compound	system	theory	remark	result
the reaction SiCl4* → SiCl3* + Cl* on Si-terminated Mo3Si(110) precovered with 14.8 F per nm²	1.35 nm² cell	r²SCAN+rVV10//rev-vdW-DF2	the same calculation in rev-vdW-DF2 missed its lab check on clean surfaces' barriers; the layer has a lower arrangement that the search missed; the barrier may be too high, as the path starts above the reactants' lowest state; the surface itself rearranges; the layer rearranges into a higher form than its reference, and a lower one may exist; may include a further rebuilding of the surface; no saddle was found on the path	E_max(proposed path) − E(gas-phase reactant) 1.68 eV
amorphous In-Ga oxide (In:Ga = 1:2)	Ga atom (bonded to 5 O at 1.86 to 2.09 Å), defect-free, quenched sample 8	r2SCAN	such values missed their lab check; a learned potential made the glass	gallium-71 quadrupolar coupling C_Q 12.4 MHz; asymmetry parameter of the nuclear quadrupole interaction 0.32